Computed values

formula  space group  case  method  result
monoclinic Sc2S3  No. 12  -  r2SCAN meta-GGA  volume per atom 21 A^3/atom
monoclinic Sn2LiI5  No. 5  +2% uniaxial strain along [100]  r2SCAN meta-GGA  lattice parameter a 14.43 angstrom; length of lattice vector b 6.337 angstrom; c-axis length 10.10 angstrom; density 4.491 g/cm³; mean nearest-neighbour (NN) spacing 2.991 angstrom; minimum distance from I to its nearest neighbors 2.896 angstrom